formula, symmetry, system, theory, remark, most negative thermodynamically stable charge state [e]
monoclinic HfO2, P21/c, Ca on Hf's site next to Sn on Hf's site, HSE06, some electrons of Ca_Hf–Sn_Hf(-4) may be the host's own; shallow levels aren't counted, -4